According to r²SCAN, Hᵢ in TiIrO₄ in Cmmm, #65 has a binding energy of one added H atom of 0.51 eV, a volume that one added H atom takes up of 4.0 Å³ and a change of the cell's net moment with one H atom added of 1.97 μB.
At the r²SCAN+rVV10 level, Hᵢ in ordered Mg₀.₅Hg₀.₅Se₀.₅S₀.₅ in R3m, #160 (remark: may include the filling of a band) shows a binding energy of one added H atom of -1.44 eV.
According to GGA-PBEsol, interstitial H in Sc5TaN6 in C2/m has a binding energy of one added H atom of -1.51 eV, a volume that one added H atom takes up of 3.3 Å³ and a change of the cell's net moment with one H atom added of 0.00 μB.
According to r²SCAN, interstitial H in Zr4CoCu in P4/mcc has a binding energy of one added H atom of 0.80 eV, a volume that one added H atom takes up of 2.7 Å³ and a change of the cell's net moment with one H atom added of 0.00 μB.
At the r²SCAN level, Hᵢ in Zn₂Sn₂As₃N in C2, #5 shows a binding energy of one added H atom of -0.33 eV, a volume that one added H atom takes up of 20.5 Å³ and a change of the cell's net moment with one H atom added of 0.00 μB.
At the r²SCAN level, Hᵢ in YHf₃N₄ in P6₃/mmc, #194 shows a binding energy of one added H atom of -0.18 eV, a volume that one added H atom takes up of 3.7 Å³ and a change of the cell's net moment with one H atom added of 0.00 μB.
According to r²SCAN, interstitial H in GdMg2Cu9 in P63/mmc has a binding energy of one added H atom of -0.16 eV, a volume that one added H atom takes up of 3.6 Å³ and a change of the cell's net moment with one H atom added of 0.00 μB.
At the r²SCAN level, interstitial H in MgTa2N4 in Cmcm (remark: may include the filling of a band) shows a binding energy of one added H atom of -0.08 eV.
According to DFT-LDA, Hᵢ in ScHf₅N₆ in C2/m, #12 has a binding energy of one added H atom of -1.36 eV, a volume that one added H atom takes up of 2.9 Å³ and a change of the cell's net moment with one H atom added of 0.00 μB.
At the r²SCAN level, Hᵢ in Pr₃Ni in Pnma, #62 (remark: 4f moments left out) shows a binding energy of one added H atom of 0.81 eV, a volume that one added H atom takes up of 2.2 Å³ and a change of the cell's net moment with one H atom added of 0.99 μB.
According to r²SCAN, Hᵢ in LaCuIn₄ in Cmcm, #63 has a binding energy of one added H atom of -0.35 eV, a volume that one added H atom takes up of 4.3 Å³ and a change of the cell's net moment with one H atom added of 0.00 μB.
According to r²SCAN, Hᵢ in Y₄ZnSi₃ in Pmm2, #25 has a binding energy of one added H atom of 0.79 eV, a volume that one added H atom takes up of -0.3 Å³ and a change of the cell's net moment with one H atom added of 0.05 μB.
At the r²SCAN level, Hᵢ in ordered Hf₀.₅Zr₀.₅O₂ in P2₁/c, #14 (remark: may include the filling of a band) shows a binding energy of one added H atom of -2.29 eV.
At the r²SCAN level, Hᵢ in Ti₅NbC₄ in C2/m, #12 shows a binding energy of one added H atom of 0.85 eV, a volume that one added H atom takes up of -0.1 Å³ and a change of the cell's net moment with one H atom added of -0.19 μB.
According to r²SCAN, Hᵢ in Ti₃Pt₇ in C2/m, #12 has a binding energy of one added H atom of -0.58 eV, a volume that one added H atom takes up of 2.5 Å³ and a change of the cell's net moment with one H atom added of 0.00 μB.
According to r²SCAN, interstitial H in Ta3SiC2 in P63/mmc has a binding energy of one added H atom of -0.86 eV, a volume that one added H atom takes up of 1.5 Å³ and a change of the cell's net moment with one H atom added of 0.00 μB.